First-principles data

At the PBEsol ΔSCF on r2SCAN+rVV10 geometries level, a C atom (in C12H15HfS; bonded to H, 2 C and Hf; one of 8 alike) of the adsorbed product of the step O-Hf(MeCp)2(OMe)* + H2S → O-Hf(MeCp)2(SH)* + MeOH (earlier: Hf(MeCp)2Me(OMe) binds at O-H and loses Me as CH4) on α-cristobalite SiO2(101) with 4.9 Q³ silanols/nm² (surface coverage 0.61 nm⁻²) (remark: its lab check passed, but had no case like this; the product may have lower forms) shows a BE(C 1s) relative to E_vac of the surface prior to adsorption (single-line experimental calibration) of 290.24 eV.